First-principles data

Measurements on CsIO3 (monoclinic) find a density of 4.85 g/cm³.
Task: estimate the DFT-PBE result for CsIO3 (cesium iodate) (space group R3m).
Answer: volumetric mass density 4.61 g/cm³, formation energy with respect to competing phases -138 meV atom⁻¹ and E_coh per atom 3.21 eV/atom